Calculated properties

Calculations on O-site P in rutile germanium oxide (1/16 substitution) with HSEsol yield a net spin magnetisation per cell of 0.993 μB and a highest spin magnetic moment among all atomic sites of 0.429 μB. With HSEsol, we obtain for a neutral S-on-Mo antisite in WMoSSe3 (space group P3m1) (24-atom cell) (remark: doubtful) a net spin magnetisation per cell of 0.500 μB and a highest spin magnetic moment among all atomic sites of 0.122 μB. Calculations on C substituting for N in zinc-blende GaN (space group F-43m) (1 in 16) with PBE+D3(BJ) (remark: doubtful) yield a net spin magnetisation per cell of 0.338 μB and a highest spin magnetic moment among all atomic sites of 0.083 μB. Calculations on a neutral H interstitial defect in BaSrTiSnO<sub>6</sub> (space group #25) (30-atom host supercell) with DFT (LDA) yield a net spin magnetisation per cell of 1 μB and a highest spin magnetic moment among all atomic sites of 0.281 μB. With DFT-PBE, we obtain for O-site N (site 1 of 2) in titanium orthosilicate (space group #5) (+0.5% biaxial strain in the (110) plane (cubic {100}), 25% N substitution) a net spin magnetisation per cell of 1 μB and a highest spin magnetic moment among all atomic sites of 0.525 μB. Calculations on a neutral Te vacancy (site 4 of 4) in SnGe4SeTe4 (space group Cm) (30-atom cell) with rev-vdW-DF2 (remark: doubtful) yield a net spin magnetisation per cell of 0.108 μB and a highest spin magnetic moment among all atomic sites of 0.012 μB. Calculations on S-site As (site 2 of 3) in Sn<sub>2</sub>S<sub>3</sub>Se (space group #12) (As doping level: 8.33%) with PBE+D3(BJ) (remark: doubtful) yield a net spin magnetisation per cell of 0.113 μB and a highest spin magnetic moment among all atomic sites of 0.029 μB. Calculations on P substituting for S (next to 3 Hf) in HfSnS4 (space group P-3m1) (1 in 16) with DFT (LDA) (remark: doubtful) yield a net spin magnetisation per cell of 0.005 μB and a highest spin magnetic moment among all atomic sites of 0.001 μB. Calculations on Pb-site Bi in lead zirconate titanate 50/50 (space group #99) (1/6 substitution) with DFT-r2SCAN (remark: doubtful: the moment doesn't fit the electron count, so bands are partly filled on this k-mesh) yield a net spin magnetisation per cell of 0.795 μB and a highest spin magnetic moment among all atomic sites of 0.209 μB. Calculations on a neutral vacant vanadium site in VMoN<sub>2</sub> (space group #194) (32-atom host supercell) with DFT-PBE (remark: doubtful) yield a net spin magnetisation per cell of 2.039 μB. Calculations on a neutral vacant S site (site 1 of 2) in nickel hexathiohypodiphosphate (space group #12) (30-atom host supercell) with rev-vdW-DF2 (remark: doubtful) yield a net spin magnetisation per cell of 0.129 μB and a highest spin magnetic moment among all atomic sites of 0.999 μB. Calculations on Al-site Cd in aluminium nitride (space group #216) (1/27 substitution) with DFT-PBEsol yield a net spin magnetisation per cell of 1 μB and a highest spin magnetic moment among all atomic sites of 0.066 μB. Calculations on In-site Pb in InGaSe<sub>2</sub> (space group #164) (12.5% Pb doping, -1.2% biaxial strain in the (0001) plane) with DFT (LDA) (remark: doubtful: the moment doesn't fit the electron count, so bands are partly filled on this k-mesh) yield a net spin magnetisation per cell of 0.556 μB and a highest spin magnetic moment among all atomic sites of 0.177 μB. Calculations on a neutral native Sc interstitial in InScO<sub>3</sub> (space group #194) (30-atom host supercell) with PBE+rVV10L (remark: doubtful) yield a net spin magnetisation per cell of 0.472 μB and a highest spin magnetic moment among all atomic sites of 0.075 μB. With DFT-PBEsol, we obtain for Ti-site Nb in cubic barium titanium oxide (space group #221) (1/8 substitution) (remark: doubtful) a net spin magnetisation per cell of 0.052 μB and a highest spin magnetic moment among all atomic sites of 0.015 μB. With DFT-PBEsol, we obtain for Mg-site Ga (site 2 of 3) in Mg<sub>3</sub>Cd<sub>3</sub>SeTe<sub>5</sub> (space group #156) (1/9 substitution) (remark: doubtful) a net spin magnetisation per cell of 0.334 μB and a highest spin magnetic moment among all atomic sites of 0.073 μB. Calculations on neutral Y on the Tl site in antiperovskite Y<sub>3</sub>TlC (40-atom host supercell) with DFT (LDA) yield a net spin magnetisation per cell of 3.929 μB and a highest spin magnetic moment among all atomic sites of 0.340 μB. Calculations on a neutral Zn vacancy in MgZnO2 (space group P3m1) (36-atom cell) with DFT-r2SCAN yield a net spin magnetisation per cell of 2 μB and a highest spin magnetic moment among all atomic sites of 0.265 μB. Calculations on B substituting for Si (site 2 of 2) in SnGeSi2O8 (space group P1) (1 in 4) with DFT (LDA) yield a net spin magnetisation per cell of 1 μB and a highest spin magnetic moment among all atomic sites of 0.284 μB. Calculations on C substituting for N in GaAl3N4 (space group P-43m) (1 in 16) with DFT-PBEsol yield a net spin magnetisation per cell of 0.999 μB and a highest spin magnetic moment among all atomic sites of 0.248 μB. With DFT (LDA), we obtain for S-site P in InAlS<sub>3</sub> (space group #161) (1/18 substitution) (remark: doubtful) a net spin magnetisation per cell of 0.121 μB and a highest spin magnetic moment among all atomic sites of 0.030 μB. With PW91, we obtain for Cd-site Au (site 4 of 4) in Cd<sub>4</sub>S<sub>3</sub>Se (space group #156) (Au doping level: 25%) (remark: doubtful) a net spin magnetisation per cell of 0.093 μB and a highest spin magnetic moment among all atomic sites of 0.033 μB. Calculations on C substituting for N (site 3 of 8) in GeSi2N4 (space group Pm) (6.25% C) with WC yield a net spin magnetisation per cell of 1 μB and a highest spin magnetic moment among all atomic sites of 0.688 μB. With PW91, we obtain for P-site Si in cristobalite-type boron orthophosphate (1/5 substitution) a net spin magnetisation per cell of 1 μB and a highest spin magnetic moment among all atomic sites of 0.206 μB. Calculations on a neutral vacant Si site (site 1 of 2) in HfTiSi<sub>2</sub>O<sub>8</sub> (space group #119) (36-atom host supercell) with vdW-DF-cx yield a net spin magnetisation per cell of 4 μB and a highest spin magnetic moment among all atomic sites of 1.238 μB. Calculations on W-site Sb in WMoS<sub>3</sub>Te (space group #156) (1/4 substitution) with r2SCAN+rVV10 (remark: doubtful) yield a net spin magnetisation per cell of 0.252 μB and a highest spin magnetic moment among all atomic sites of 0.065 μB. Calculations on O-site N in thorium oxide (space group #225) (1/16 substitution) with DFT-r2SCAN yield a net spin magnetisation per cell of 1 μB and a highest spin magnetic moment among all atomic sites of 0.605 μB. With AM05, we obtain for a neutral vacant Si site (site 2 of 2) in kyanite (Al<sub>2</sub>SiO<sub>5</sub>) (32-atom host supercell) a net spin magnetisation per cell of 4 μB and a highest spin magnetic moment among all atomic sites of 0.904 μB. With RPBE, we obtain for a neutral As interstitial in chalcopyrite MgSnAs2 (space group I-42d) (32-atom cell) (remark: doubtful) a net spin magnetisation per cell of 0.459 μB and a highest spin magnetic moment among all atomic sites of 0.116 μB. Calculations on a neutral Sb vacancy in a sheet of GeYSbTe4 (28-atom cell) with DFT-PBE (remark: doubtful: the moment doesn't fit the electron count, so bands are partly filled on this k-mesh) yield a net spin magnetisation per cell of 0.882 μB and a highest spin magnetic moment among all atomic sites of 0.278 μB. With DFT-r2SCAN, we obtain for Al-site Pb (site 1 of 2) in In<sub>2</sub>Al<sub>3</sub>As<sub>5</sub> (space group #5) (1/9 substitution) a net spin magnetisation per cell of 0.917 μB and a highest spin magnetic moment among all atomic sites of 0.085 μB. Calculations on Mg-site Ag in Mg<sub>2</sub>Zn<sub>3</sub>O<sub>5</sub> (space group #44) (1/6 substitution) with DFT-r2SCAN yield a net spin magnetisation per cell of 1 μB and a highest spin magnetic moment among all atomic sites of 0.312 μB.